Calculated properties

Mg3Al4As6S8Br2 (space group P-3m1, trigonal), point defect P_S / r²SCAN+rVV10, against HSE06's band edges / defect's donor level, below the conduction-band bottom 1.89 eV / defect's acceptor level, above the valence-band top 0.22 eV / defect's deepest level, from the nearer band edge 0.22 eV
HfGeO4 (space group I41/a), interstitial H / r²SCAN, against HSE06's band edges / defect's donor level, below the conduction-band bottom 1.87 eV / defect's acceptor level, above the valence-band top 4.34 eV / defect's deepest level, from the nearer band edge 1.87 eV / formation energy of interstitial H⁺ at the valence-band top, from H2 gas -1.64 eV
MgSnSe2 (space group Pnma), Sb on Se's site / r²SCAN+rVV10, against HSE06's band edges / defect's donor level, below the conduction-band bottom 1.82 eV / Sb's acceptor level above the valence-band top 0.78 eV / defect's deepest level, from the nearer band edge 0.78 eV
Ba2ZnS3 (space group Pnma, orthorhombic), point defect Cu_Zn / r²SCAN, against HSE06's band edges / defect's donor level, below the conduction-band bottom 2.46 eV / defect's acceptor level, above the valence-band top 1.10 eV / defect's deepest level, from the nearer band edge 1.10 eV
Cu3Cd2Zn2Al3Te8Se2 (space group C2, monoclinic), point defect H_i / r²SCAN, against HSE06's band edges / defect's donor level, below the conduction-band bottom 0.99 eV / defect's acceptor level, above the valence-band top 0.69 eV / defect's deepest level, from the nearer band edge 0.69 eV / formation energy of interstitial H⁺ at the valence-band top 1.21 eV
LiCuZnSiS4 (space group P-421m, tetragonal), point defect P_S / r²SCAN, against HSE06's band edges / defect's donor level, below the conduction-band bottom 2.51 eV / defect's acceptor level, above the valence-band top 1.44 eV / defect's deepest level, from the nearer band edge 1.44 eV
MgTi3V2Si2O16 (space group C2/m, monoclinic), point defect H_i / r²SCAN, against HSE06's band edges / defect's donor level, below the conduction-band bottom 0.90 eV / defect's deepest level, from the nearer band edge 0.90 eV / formation energy of interstitial H⁺ at the valence-band top, from H2 gas -2.33 eV
AgAu2NbTe4 (space group P-42m), interstitial H / r²SCAN+rVV10, against HSE06's band edges / defect's donor level, below the conduction-band bottom 1.09 eV / defect's acceptor level, above the valence-band top 0.37 eV / defect's deepest level, from the nearer band edge 0.37 eV / formation energy of interstitial H⁺ at the valence-band top 1.49 eV